Computed values

Compound & Functional & Remark & Reaction barrier measured from the adsorbed reactant [eV] & Apparent activation barrier, referenced to the gas-phase reactant [eV] \\
\hline
dissociation of adsorbed Al(CH3)F2 into adsorbed Al(CH3)F and F on Rh(100) & r2SCAN+rVV10//rev-vdW-DF2 & the same calculation in rev-vdW-DF2 missed its lab check & 0.84 & -0.78 \\